First-principles data

1. InPt₂Sb in P-6m2: DFT (r2SCAN) real permittivity ε′ at 633 nm -6.4, ε2 at 633 nm 14